Computed values

CoAg2SiTe4 in I-4 by r2SCAN meta-GGA (remark: not the ground state) -> magnetization M 0.38 μB per atom
ordered ZnP0.5Sb1.5 in Cmc21 by vdW-DF3-opt2 (remark: doubtful: it includes the strain energy of another functional's geometry) -> heat of formation 0.10 eV atom⁻¹
MoPbSe4 in P-1 by BEEF-vdW -> volume 27.4 Å3/atom
Ni4Co3Hf2 in C2/m by DFT (PBEsol) -> electronic density of states near the Fermi level (within about 0.2 eV) 0.923 states/eV per atom, spin polarization P close to the Fermi level -21.31 %, largest atomic spin magnetic moment 0.892 Bohr magnetons
Pt2YGe2 in I4/mmm by HSE06 hybrid DFT (remark: doubtful: it includes the strain energy of another functional's geometry) -> heat of formation -0.95 eV atom⁻¹
Tl2SnSe3 in P-1 by DFT (PBEsol) -> ρ 7.216 g/cm^3, nearest-neighbor distance averaged over all atoms 2.733 Å, a 6.470 Å, unit-cell parameter b 7.181 Å, lattice parameter c 7.957 Å, average distance from the Sn site to its 4 nearest neighbors 2.561 Å [experiment: Tl2SnSe3 (tetragonal): density = 7.23 g/cm³ (calculated from X-ray cell)]
ordered Ba1.5Sr0.5WO3F4 in P1 by DFT (PBEsol) (remark: doubtful) -> effective mass of electrons 2.03 m_e
C6H8Te4 in P1, at 4 GPa by HSE06+D3(BJ) -> calculated energy gap 1.00 eV
ordered Al0.2Sc0.8N in R-3m by PET-OMat-S (machine-learned potential) -> lowest zone-centre optic mode frequency (negative when imaginary) 119.5 cm⁻¹
In3Au4Sb in P2/c by r2SCAN meta-GGA -> heat of formation -0.19 eV atom⁻¹
FeCr3Nb2 in R-3m by PBEsol+DMFT -> maximum long-time d-shell magnetic moment in the paramagnetic phase 0.658 Bohr magnetons, largest instantaneous d-electron local moment 1.984 Bohr magnetons, quasiparticle mass enhancement 1.389
MnN in I4/mmm, +2% biaxial strain in the (100) plane, other dimensions held by DFT-LDA -> calculated energy gap 0.00 eV